First-principles data

iron hafnium silicide FeHf2Si2 in #71; SevenNet-0 (machine-learned potential) (remark: without LO-TO splitting); top zone-centre optical mode: 412 1/cm